When K2CoCr4O14·2H2O in No. 2 is calculated with r²SCAN+U, the stiffness matrix element C45 is -5.2 GPa, the stiffness matrix element C46 is -2.0 GPa and the stiffness matrix element C56 is 0.3 GPa.
When Pr2SbO5F in No. 14 is calculated with DFT (r2SCAN), the stiffness matrix element C11 is 241 GPa, the stiffness matrix element C12 is 110 GPa, the stiffness matrix element C13 is 89.6 GPa, the stiffness matrix element C22 is 225 GPa, the stiffness matrix element C23 is 114 GPa and the stiffness matrix element C33 is 302 GPa.
We ran DFT (r2SCAN) on Au2Pd3Y2 in No. 12 and found that its stiffness matrix element C46 is -1.8 GPa.
We ran DFT (r2SCAN) on RuSnCa2O6 in No. 14 and found that its stiffness matrix element C44 is 84.2 GPa, its stiffness matrix element C55 is 62.0 GPa, its stiffness matrix element C66 is 94.4 GPa, its stiffness matrix element C15 is -5.5 GPa, its stiffness matrix element C25 is -3.3 GPa and its stiffness matrix element C35 is 14.7 GPa.
When Sn3MnTe4 in No. 65 is calculated with r²SCAN+rVV10, the stiffness matrix element C44 is 16.5 GPa, the stiffness matrix element C55 is 53.9 GPa and the stiffness matrix element C66 is 16.7 GPa.
When C12H15N3S2 in Cc is calculated with r²SCAN+rVV10, the stiffness matrix element C44 is 7.5 GPa, the stiffness matrix element C55 is 7.2 GPa, the stiffness matrix element C66 is 11.7 GPa, the stiffness matrix element C15 is 0.1 GPa, the stiffness matrix element C25 is 3.2 GPa and the stiffness matrix element C35 is -0.8 GPa.
We ran DFT (r2SCAN) on Mn2HoGe2 in No. 139 and found that its stiffness matrix element C11 is 154 GPa, its stiffness matrix element C12 is 52.3 GPa, its stiffness matrix element C13 is 51.7 GPa, its stiffness matrix element C33 is 160 GPa, its stiffness matrix element C44 is 48.9 GPa and its stiffness matrix element C66 is 49.8 GPa.
We ran DFT (r2SCAN) on AgCu7 in No. 47 and found that its stiffness matrix element C44 is 90.4 GPa, its stiffness matrix element C55 is 37.4 GPa and its stiffness matrix element C66 is 89.2 GPa.